Computed values

## V-Mn-Ir-Rh compound VMnIrRh [Pmmm]
DFT-LDA results
heat of formation: -0.34 eV/atom

## LiSrH3 (lithium strontium hydride) [Pm-3m], in the LiBaH3 lattice
SCAN results
computed smallest valence-to-conduction band gap at the same k-point: 3.451 eV

## PbSnTe2 (lead tin telluride) [P4/mmm]
SevenNet-l3i5 (machine-learned potential) results
volume: 34.2 Å³/atom

## Sr-Ca-Pd-Sn compound SrCaPd8Sn4 [I422]
DFT (PBEsol) results
heat of formation: -0.68 eV/atom

## HfMoS2Te2 [P-6m2]
optPBE-vdW results
volume: 23.4 Å³/atom

## C6H3F5O3Se [P-1], at 1.5 GPa
DD-r²SCANH results
computed band gap Eg: 6.44 eV

## Cu-Rh-Al compound Cu2RhAl3 [P4/mmm]
SevenNet-l3i5 (machine-learned potential) results
volume: 13.5 Å³/atom

## Hf4Se5S3 [Pm]
r²SCAN+rVV10 results
heat of formation: -1.67 eV/atom

## Nb-Ru-Zn compound NbRu2Zn [Fm-3m]
HSE06 hybrid DFT results
computed band gap Eg: 0.00 eV

## MgSnSSe [P6_3mc]
r²SCAN+rVV10 results
strong-absorption onset (α = 10 μm⁻¹): 2.462 eV
spectral reflectance at 589 nm: 28.65 %
refractive index n (λ = 589 nm): 3.296
extinction coefficient κ (λ = 589 nm): 0.152
refractive index n (λ = 193 nm): 1.883
extinction coefficient κ (λ = 193 nm): 1.664

## MgCd3Se3Te [Amm2]
DFT (PBEsol) results
mass density: 5.165 g cm⁻³
average nearest-neighbour interatomic distance: 2.646 angstrom
lattice parameter along the a axis: 4.362 angstrom
cell parameter along the b axis: 8.711 angstrom
unit-cell parameter c: 12.29 angstrom
average of the 4 shortest interatomic distances from the Cd site: 2.685 angstrom

## BaZn2Si (barium zinc silicide) [P6_3/mmc], in the BaLi2Si lattice
HSE06 hybrid DFT results
computed band gap Eg: 0.00 eV

## Ag3NO3Se [R3c]
PBEsol+D3(BJ) results
remark: doubtful: it includes the strain energy of another functional's geometry
heat of formation: 0.02 eV/atom

## Y3VO6 (yttrium vanadium oxide) [R3]
CHGNet 0.3.0 (machine-learned potential) results
arithmetic mean of the Voigt and Reuss shear moduli: 33.87 GPa
Hill-averaged Young's modulus: 93.44 GPa
C11: 201.1 GPa
C12: 132.3 GPa
C13: 97.81 GPa
C33: 142.3 GPa

## BaCaZn4As4 (barium calcium zinc arsenide) [Cmmm]
DFT (PBEsol) results
spectral reflectance at 589 nm: 49.49 %
refractive index n (λ = 589 nm): 5.088
extinction coefficient κ (λ = 589 nm): 1.798
refractive index n (λ = 193 nm): 0.891
extinction coefficient κ (λ = 193 nm): 2.297

## V-Co compound V7Co [Im-3m]
r2SCAN meta-GGA results
D(E) averaged from about 0.2 eV below to about 0.2 eV above EF: 1.225 states/eV per atom